## rhombohedral O2 Rb1 Tm1 in R-3m, magnesium substitutional on thulium (MgTm)
r2SCAN with HSE06 band edges results
remark: 4f levels left out
transition level above valence band (0/-1): 1.16 eV
transition level below conduction band (0/-1): 4.00 eV

## Cd2GeCl6 in P-31m
r2SCAN+rVV10 results
exfoliation energy: 11.7 meV/Å²
exfoliation energy: 50 meV/atom
exfoliation energy from a better stacking: 12.0 meV/Å²
layer ionisation energy: 7.26 eV

## trigonal Cd2 Na14 O9 in P-3, indium substitutional on cadmium (InCd)
hybrid DFT (HSE06) results
transition level above valence band (+1/0): 2.79 eV
transition level below conduction band (+1/0): 0.09 eV

## alpha-ZrSi in Pnma, neutral silicon monovacancy (VSi), Si-rich
DFT (r2SCAN) results
unrelaxed formation energy: 3.01 eV

## tetragonal As1 Ca4 O1 P1 in I4mm, calcium monovacancy (VCa), Wyckoff 4b, (x, y, z) = (0, 0.5, 0.17)
r2SCAN with HSE06 band edges results
remark: further charges may be stable
transition level above valence band (-1/-2): 0.06 eV
transition level below conduction band (-1/-2): 1.97 eV

## MnC2O4·2H2O in C2/c, (20-1) surface, ending in 2 H over O and MnC2O4
r2SCAN+U+rVV10 results
surface energy: 0.43 J/m2

## (130) orthorhombic As2 Rb2 Sn1 surface in Ibam, top layer Rb, then a half-occupied layer of As and As
r2SCAN+rVV10 results
tensile surface stress averaged over directions: 0.2 N/m

## ScAu2In in Fm-3m, (110) surface, ending in ScAu2In over ScAu2In
DFT (r2SCAN) results
outer atoms move out from slab middle (Sc): -0.08 Å
outer atoms move out from slab middle (Au): -0.02 Å
outer atoms move out from slab middle (In): 0.15 Å